{"formula": "bare W(110)", "case": "reaction Ru(EtCp)2 → Ru(EtCp)* + EtCp* (Ru(EtCp)2 = bis(ethylcyclopentadienyl)ruthenium) at a full inhibitor layer of aniline (bound by aniline → C6H6N* + ½ H2; 2.7 per nm²), 1.48 nm² cell, gas at 10 Pa", "xc": "transition-state theory on r2SCAN+rVV10", "remark": "not checked against measurements; a structure isn't fully relaxed; from a constrained structure, not a true saddle; the final products' energy is unknown; with estimated vibrations", "log10 of the site-normalized net reaction rate in s⁻¹ at 150 °C, with competing channels neglected": -47.3, "log10 of the site-normalized net reaction rate in s⁻¹ at 250 °C, with competing channels neglected": -38.6, "log10 of the site-normalized net reaction rate in s⁻¹ at 350 °C, with competing channels neglected": -32.7}
{"formula": "bare Pt(111)", "case": "MoO2Cl2 adsorbed on a full inhibitor layer of butanal (bound by butanal → C4H7O* + ½ H2; 5.4 per nm²), less one molecule per cell,, 1.67 nm² cell", "xc": "r2SCAN+rVV10", "remark": "it binds more strongly between the inhibitors; the reference layer relaxed to a lower form", "nearest-neighbor distance from the molecule's Mo to inhibitor O [Å]": 2.16, "vertical position of the precursor's Mo atom relative to the topmost non-hydrogen atom of the unperturbed layer, positive above [Å]": -1.0, "net molecular charge in the adsorbed state (Bader partitioning) [e]": -0.15}